Simulation summary

DFT-r2SCAN gives the trigonal SnAu2In2(10-10) surface (P-3m1) (11.9 Å slab) a surface energy of 0.79 J/m².
DFT-r2SCAN predicts that the tetragonal Hf2Ge(100) surface (I4/mcm) (9.8 Å slab) has a surface energy of 2.59 J/m².
DFT-r2SCAN predicts that the monoclinic InZnBa(010) surface (C2/m) (5.0 Å slab) (remark: doubtful: it includes the strain energy of another functional's geometry) has a surface energy of 0.55 J/m².
vdW-DF gives the tetragonal Zn4Au5Ge(101) surface (P4/mmm) (12.5 Å slab) (remark: doubtful: it includes the strain energy of another functional's geometry) a surface energy of 1.11 J/m².
r2SCAN-L gives the monoclinic Ag2La2O5(100) surface (C2/m) (18.4 Å slab) (remark: doubtful: it includes the strain energy of another functional's geometry) a surface energy of 0.65 J/m².
optB88-vdW gives the cubic ZnRh2Ge(110) surface (Fm-3m) (6.3 Å slab) (remark: doubtful: it includes the strain energy of another functional's geometry) a surface energy of 1.21 J/m².
DFT (LDA) gives the orthorhombic AlIn2NP2(010) surface (Imm2) (9.8 Å slab) (remark: doubtful: it includes the strain energy of another functional's geometry) a surface energy of 0.95 J/m².
DFT-HSE06 gives the (100) surface of ZnAlNO (Pca21) (11.0 Å film) a surface energy of 1.63 J/m².